Computed values

Calculations on the point defect Na<sub>Ca</sub> in Al<sub>4</sub>Ni<sub>2</sub>ScCa in Amm2 (1 out of 4) with HSE06 yield a substitution energy of 1.22 eV.
Calculations on a (110)-oriented surface of RhZrSc<sub>4</sub> in C2/m (film 9.4 angstroms in thickness) with PBEsol yield an electronic DOS in a window of about ±0.2 eV centered on the Fermi energy of 1.233 states/eV per atom.
Calculations on GeSi<sub>13</sub> in Cm with WC yield a calculated largest E<sub>g</sub> near the Fermi energy of 0.453 eV and a calculated electronic gap between occupied and empty levels of 0.453 eV.
With BLYP, we obtain for the point defect Vac<sub>Sb</sub><sup>0</sup> (site 4 of 5) in Al<sub>7</sub>As<sub>2</sub>Sb<sub>5</sub> in P1 (42 atoms/cell) a calculated electronic gap between occupied and empty levels of 0.000 eV.
With HSE12s, we obtain for Fe substituting for Pb (site 2 of 2) in Pb3O4 in Pbam (1 in 12) a calculated largest E<sub>g</sub> near the Fermi energy of 1.988 eV, a calculated electronic gap between occupied and empty levels of 1.988 eV, a total spin moment m<sub>s</sub> of the cell of 4 Bohr magnetons and a largest local spin magnetic moment μ<sub>spin</sub> of 3.518 Bohr magnetons. Measurements on undoped Pb3O4 (red lead, P42/mbc) find a band gap of 2.25 eV.
With r2SCAN+SOC, we obtain for the point defect Ta<sub>Sc</sub> in Ga<sub>8</sub>RhSc<sub>2</sub> in Cmmm (1 out of 6) (remark: doubtful: it includes the strain energy of another functional's geometry) a substitution energy of 2.01 eV.
With HSE06, we obtain for a (100)-oriented surface of Ag<sub>2</sub>CaGeSi in I4mm (film 6.4 angstroms in thickness) a calculated energy gap of 0.00 eV.
Calculations on a (010)-oriented slab of MgSiPAs (~8 Å thick ({110} of the parent tetragonal lattice)) with LDA yield an electron affinity (EA) of 4.52 eV.
Calculations on the point defect Pt<sub>Cu</sub> in Cu<sub>2</sub>SrO<sub>4</sub> in I4<sub>1</sub>/a (1 out of 8) with r2SCAN+rVV10 yield a substitution energy of 0.29 eV.
With r2SCAN+rVV10, we obtain for a 2D form of Ge<sub>2</sub>Sb<sub>2</sub>Se<sub>5</sub> in P-3m1 (1L nanosheet) a calculated energy gap of 0.72 eV.
Calculations on the point defect As<sub>Te</sub> (next to 2 Hg and 2 Zn) in Zn<sub>2</sub>Hg<sub>2</sub>SeTe<sub>3</sub> in P-4m2 (1 out of 12) with PET-OMat-S (machine-learned potential) yield a substitution energy of 0.73 eV.
With r²SCAN, we obtain for the point defect La<sub>Sc</sub><sup>0</sup> in NiScLaP<sub>2</sub> in P6<sub>3</sub>mc (30 atoms/cell) a mean outward NN displacement Δr around the defect of 0.131 angstrom and a largest host-atom relaxation distance of 0.216 angstrom.
With BEEF-vdW, we obtain for Bi<sub>2</sub>In<sub>5</sub>Te in Fmm2 an electronic DOS in a window of about ±0.4 eV centered on the Fermi energy of 0.449 states/eV per atom.
With r²SCAN, we obtain for Cd<sub>2</sub>Sn<sub>2</sub>S<sub>2</sub>TeSe in Pmm2 a ΔE<sub>mix</sub> vs. Pmmn SnCdSSe and Pmmn SnCdSTe of 7.153 meV atom⁻¹.
Calculations on Ac4Cd4As3PO4 in I4mm with HSE06 (remark: doubtful: it includes the strain energy of another functional's geometry) yield a ΔE<sub>mix</sub> vs. P4/nmm AcCdPO and P4/nmm AcCdAsO of 0.976 meV atom⁻¹.
Calculations on Ga<sub>2</sub>ZnY<sub>3</sub> in P4/mmm with PBEsol yield a K<sub>0</sub> of 71 GPa.